DFT-r2SCAN run on tetragonal Mg2 Te7 Zn5 (I-4m2) finished: density = 5.01 g/cm³, energy above competing phases = 13 meV/atom, cohesive energy = 2.60 eV/atom
r2SCAN+rVV10 run on rhombohedral O8 Pt3 Rb2 (R-3m) finished: density = 7.13 g/cm³, energy above competing phases = 15 meV/atom, cohesive energy = 4.19 eV/atom, states at Fermi level = 0.06 per eV per atom
DFT-r2SCAN run on orthorhombic Nb1 O4 Rh1 (Imma) finished: density = 6.58 g/cm³, cohesive energy = 5.92 eV/atom
r2SCAN+U run on CuCoF6 (P-1) finished: density = 4.27 g/cm³
r2SCAN+U run on LaGdCoAlO6 (P-1) finished: density = 7.41 g/cm³, energy above competing phases = 21 meV/atom
DFT-r2SCAN run on orthorhombic Cl3 Cs1 Cu2 (Cmcm) finished: density = 3.83 g/cm³, energy above competing phases = 32 meV/atom, cohesive energy = 3.23 eV/atom
DFT-r2SCAN run on hexagonal Ag1 Mg5 (P-62m) finished: density = 3.08 g/cm³, cohesive energy = 1.97 eV/atom, states at Fermi level = 0.26 per eV per atom
r2SCAN+rVV10 run on rhombohedral La1 Rb1 Se2 (R-3m) finished: density = 4.72 g/cm³, energy above competing phases = -141 meV/atom, cohesive energy = 4.70 eV/atom
DFT-PBE run on Co4N (Cmcm) finished: density = 8.32 g/cm³, energy above competing phases = 165 meV/atom, cohesive energy = 4.91 eV/atom, states at Fermi level = 1.20 per eV per atom
DFT-PBE run on cubic B1 Ni1 Se1 (P213) finished: density = 6.43 g/cm³, energy above competing phases = 586 meV/atom, cohesive energy = 4.19 eV/atom, states at Fermi level = 0.56 per eV per atom
DFT-r2SCAN run on Rb3InH6 (P21/c) finished: density = 3.24 g/cm³, energy above competing phases = 46 meV/atom, cohesive energy = 2.02 eV/atom
r2SCAN+rVV10 run on orthorhombic Pb2SnO4 (lead-tin yellow type I) (Pbam) finished: density = 8.24 g/cm³, energy above competing phases = -18 meV/atom, cohesive energy = 4.59 eV/atom
r2SCAN+rVV10 run on tetragonal Ca1 Cr2 O4 Sr1 (P4/mmm) finished: density = 4.88 g/cm³, energy above competing phases = 51 meV/atom, cohesive energy = 5.49 eV/atom
rev-vdW-DF2 run on trigonal Cd1 Cl1 In1 O2 (P-3m1) finished: density = 5.59 g/cm³, energy above competing phases = 119 meV/atom
DFT-r2SCAN run on LiNiO2 (C2/m) finished: density = 4.89 g/cm³, energy above competing phases = 18 meV/atom, cohesive energy = 4.52 eV/atom, states at Fermi level = 0.14 per eV per atom; vs observed: LiNiO2 (rhombohedral CsCl2I type, R-3m): density 4.81 g/cm³
DFT-PBE run on hexagonal Ge1 Li2 Zn1 (P63/mmc) finished: density = 3.81 g/cm³, energy above competing phases = -37 meV/atom, cohesive energy = 2.36 eV/atom, states at Fermi level = 0.08 per eV per atom; vs observed: Ge1 Li2 Zn1 (low-temperature β, Li2ZnSi type, P-3m1): density 3.77 g/cm³ (X-ray density, X-ray diffraction)